gaseous Bi(OtBu)3⁻, doublet, anion of: tris(tert-butoxo)bismuth; ωB97X-D3(BJ); shortest distance from the central bismuth atom to a ligand oxygen atom: 2.118 angstrom; largest Bi–O separation between centre and ligand: 2.258 angstrom; smallest oxygen–bismuth–oxygen angle: 89 deg; widest O–Bi–O angle: 163 deg
gaseous Bi(OMe)3⁻, doublet, anion of: trimethoxobismuth; ωB97X-D3(BJ); shortest distance from the central bismuth atom to a ligand oxygen atom: 2.106 angstrom; largest Bi–O separation between centre and ligand: 2.263 angstrom; smallest oxygen–bismuth–oxygen angle: 86 deg; widest O–Bi–O angle: 169 deg